Computed values

Calculations on MgMn$_2$O$_4$ (magnesium manganite) in I4$_1$/amd (element: Mg) with r2SCAN+U yield an average binding energy of the Mg atoms of 5.73 eV per atom, an average voltage for full Mg extraction of 2.87 V, a ΔV/V$_0$ on Mg insertion (V$_0$ = volume of the Mg-free host) of 16.5 %, a decomposition energy after full magnesium extraction (negative if stable) of 67 meV atom⁻¹ and a voltage averaged over the extraction of all magnesium of 2.87 V.